Calculated properties

| Formula | Symmetry | Case | Method | Remark | Result |
|---|---|---|---|---|---|
| (001) BiAuAs surface | P213, no. 198 | 9.8 Å film | PBEsol+D3(BJ) | doubtful: it includes the strain energy of another functional's geometry | surface energy 0.98 J/m2 |
| MgRb2Cl2I2 | I4/mmm, no. 139 | - | mBEEF | - | hole mass (harmonic mean over directions) 1.327 m_e |
| ZnPd2Y3 | P-3m1, no. 164 | neutral Y vacancy (VY) (next to 4 Pd and 4 Zn), 36-atom cell | LDA | - | density of states within about 0.4 eV of the Fermi level 0.732 states/eV per atom |
| AlIrMnNb | F-43m, no. 216 | Ga replacing Al (GaAl), 25% Ga | LDA | doubtful: the average over energy may be far from the value at the Fermi level itself, and can even change the other way | density of states within about 0.4 eV of the Fermi level 0.316 states/eV per atom |
| YMnCo4 | F-43m | neutral Y vacancy, 24-atom cell | PBEsol+DMFT | - | largest lasting moment of a d shell in the paramagnet 3.912 μB; largest instantaneous moment of a d shell 4.004 μB |
| (001) NiIrO4 surface | P2/c, no. 13 | 7.5 Å film | PET-OMat-S (machine-learned potential) | - | surface energy 1.22 J/m2 |
| potassium sodium niobate | Pm, no. 6 | Sr replacing K (SrK), 1 in 4 | HSE06 | - | computed gap between filled and empty levels 0.000 eV |
| IrBaGe | P4/nmm, no. 129 | As replacing Ge (AsGe), 1 in 16 | BEEF-vdW | - | density of states within about 0.4 eV of the Fermi level 0.565 states/eV per atom |
| (10-11) Ru7Nb6 surface | R-3m, no. 166 | 13.1 Å film | GGA-PBEsol | - | surface energy 2.74 J/m2 |
| BeSiP2 | Pmn21, no. 31 | - | HSE06 | - | hole mass (harmonic mean over directions) 0.447 m_e |
| ZnCd6MgS8 | P-42m, no. 111 | - | DD-RSH-CAM | - | computed widest gap near the Fermi level 2.906 eV; computed gap between filled and empty levels 2.906 eV |
| (010) Sc4N2Se3 surface | C2/m, no. 12 | 7.3 Å film | GGA-PBEsol | - | electron affinity 3.45 eV |
| (100) CrThS3 surface | Pnma, no. 62 | 10.6 Å film | SevenNet-0 (machine-learned potential) | not the ground state | surface energy 0.55 J/m2 |
| In2S3 | Pbam | sheet, 2 layers | HISS | - | electron effective mass 0.26 m_e |
| SnNbK2O6 | Fm-3m, no. 225 | neutral Sn vacancy (VSn), 40-atom cell, from the pure elements | GGA-PBEsol | - | formation energy 8.78 eV |
| (101) Al4Zn4Mg5 surface | I4/m, no. 87 | 11.3 Å film | PBEsol+D3(BJ) | - | density of states within about 0.2 eV of the Fermi level 0.357 states/eV per atom |